We ran HSE06 ΔSCF on r2SCAN geometries on a Ga atom (neighbours O at 1.87, 1.87 and 1.88 Å; H at 1.58 Å; nearest metal Ga at 3.04 Å; 1.58 Å from the defect) at an O vacancy holding one H (charge +1; as H on metal; the missing O was bonded to 2 Ga and 1 Zn; nearest metals Ga at 1.7 Å, Zn at 2.2 Å, Ga at 2.2 Å, Zn at 2.8 Å and Ga at 3.2 Å) in amorphous In-Ga-Zn oxide (In:Ga:Zn = 2:3:1) (remark: not checked against measurements; a learned potential made the glass; includes a lasting rearrangement of the glass; without the cell's charged background, about 0.2 eV higher per unit of positive charge) and found that its gallium 2p core-level binding energy minus its mean value in the film without defects is 0.20 eV.

We ran PBEsol on HSE06 geometries on Zn on Al's site next to a vacancy of Al in wurtzite AlN (P63mc) (charge -1, spin 3/2, about Cs symmetry) and found that its total spin population on the Al atoms is 0.07 electrons, its total spin population on the N atoms is 2.90 electrons and its total spin population on the Zn atoms is 0.03 electrons.